First-principles data

PET-OMat-S (machine-learned potential) gives Cs₃RbIr₂Cl₂Br₁₀ (Pmm2, #25) a G_VRH of 4.66 GPa, a Young's modulus E in the Hill approximation of 11.93 GPa, a highest zone-center phonon frequency of the computed cell of 288.5 cm-1, an excess enthalpy over a mechanical mixture of I4mm Cs₂IrClBr₅ and I4mm Rb₂IrClBr₅ of 0.967 meV/atom, a VRH Poisson's ratio of 0.280 and an aggregate compressional wave velocity V_P of 1.838 km/s.
DFT-HSE06 predicts that the (100) surface of TiRh2Si (I4/mmm) (5.9 Å film) has a DOS within ~0.2 eV of E_F of 0.326 states/eV per atom.